First-principles data

formula, symmetry, case, method, result
rhombohedral Sr2Zn17, "R-3m, rhombohedral", Sr 3d5/2 core-level photoemission, HSE06, XPS binding energy referenced to E_F 131.26 eV
tetragonal AlV2O4, "I41/amd, tetragonal", "O 1s core-level photoemission, reference: IrO2, in space group 136", r2SCAN, XPS binding energy referenced to E_F 530.83 eV; core-level shift (CLS) 0.83 eV; initial-state shift -0.35 eV; final-state contribution to the CLS 1.18 eV